DFT results

r2SCAN meta-GGA run on Mg2Ni12P7 (P-6) finished: nearest neighbours (Ni–P) = 2.16 Å, nearest neighbours (Mg–P) = 2.77 Å
r²SCAN+rVV10 run on Na2AsBr5 (C2) finished: nearest neighbours (As–Br) = 2.42 Å, nearest neighbours (Na–Br) = 2.85 Å